DFT results

Q: What does r2SCAN+rVV10 for the defects, against the other code's G0W0 band edges give for Mg3 S1 Se2 (space group I-4m2, No. 119)?
A: The p-type doping limit above the G0W0 VBM is 1.36 eV and the n-type dopability limit EC − EF (EC from one-shot GW) is -0.59 eV.

Q: What does r2SCAN for the defects, against the other code's G0W0 band edges give for Mg1 O2 Rb2 (space group Ibam, No. 72)?
A: The p-type doping limit above the G0W0 VBM is 0.56 eV and the n-type dopability limit EC − EF (EC from one-shot GW) is 1.52 eV.

Task: estimate the r2SCAN for the defects, against the other code's G0W0 band edges result for La2Ti3O9 (space group I4/mcm).
Answer: p-type doping limit above the G0W0 VBM 2.25 eV and n-type dopability limit EC − EF (EC from one-shot GW) -0.18 eV

Task: estimate the r2SCAN for the defects, against the other code's G0W0 band edges result for Mg1 O3 Zn2 (space group Cmc2_1, No. 36).
Answer: p-type doping limit above the G0W0 VBM 0.74 eV and n-type dopability limit EC − EF (EC from one-shot GW) -1.22 eV

Q: What does r2SCAN for the defects, against the other code's G0W0 band edges give for cubic BaSnO3?
A: The p-type doping limit above the G0W0 VBM is 1.18 eV and the n-type dopability limit EC − EF (EC from one-shot GW) is -1.62 eV.

Q: What does r2SCAN for the defects, against the other code's G0W0 band edges give for Nb8 O24 Sn1 Sr3 (space group P1, No. 1)?
A: The p-type doping limit above the G0W0 VBM is 1.81 eV.

Task: estimate the r2SCAN+rVV10 for the defects, against the other code's G0W0 band edges result for I1 O1 Pr1 (space group P4/nmm, No. 129).
Answer: p-type doping limit above the G0W0 VBM 0.61 eV and n-type dopability limit EC − EF (EC from one-shot GW) -0.28 eV

Task: estimate the r2SCAN for the defects, against the other code's G0W0 band edges result for Ca3 Hg1 O6 (space group C2, No. 5).
Answer: p-type doping limit above the G0W0 VBM 0.37 eV and n-type dopability limit EC − EF (EC from one-shot GW) 1.06 eV

Task: estimate the r2SCAN+rVV10 for the defects, against the other code's G0W0 band edges result for Rb1 Sc1 Te2 (space group R-3m, No. 166).
Answer: p-type doping limit above the G0W0 VBM -0.22 eV and n-type dopability limit EC − EF (EC from one-shot GW) -0.69 eV

Q: What does r2SCAN for the defects, against the other code's G0W0 band edges give for As1 O1 Sm1 Zn1 (space group R-3m, No. 166)?
A: The p-type doping limit above the G0W0 VBM is -0.67 eV and the n-type dopability limit EC − EF (EC from one-shot GW) is 0.48 eV.

Task: estimate the r2SCAN for the defects, against the other code's G0W0 band edges result for Bi1 O6 Sb1 Sr1 (space group P312, No. 149).
Answer: p-type doping limit above the G0W0 VBM 2.09 eV and n-type dopability limit EC − EF (EC from one-shot GW) -0.67 eV

Task: estimate the r2SCAN for the defects, against the other code's G0W0 band edges result for Ga14 O20 S1 (space group P-1, No. 2).
Answer: p-type doping limit above the G0W0 VBM 1.95 eV and n-type dopability limit EC − EF (EC from one-shot GW) -0.49 eV

Q: What does r2SCAN for the defects, against the other code's G0W0 band edges give for CaIn2P2 (space group R-3m)?
A: The p-type doping limit above the G0W0 VBM is -0.79 eV and the n-type dopability limit EC − EF (EC from one-shot GW) is -0.22 eV.